Computed values

Calculations on TaCp(NH)(CO) adsorbed on N-terminated ε-TaN(10-11) with rev-vdW-DF2 yield a minimum adsorbate–surface Ta–N distance of 2.19 angstrom, a shortest Ta-Ta bond length at the adsorbate/surface interface of 2.88 angstrom, a minimum adsorbate–surface C–Ta distance of 2.21 angstrom, a minimum adsorbate–surface O–Ta distance of 2.06 angstrom, a minimum adsorbate–surface N–Ta distance of 2.15 angstrom and a d_max(Ta-C) within the adsorbate of 2.43 angstrom.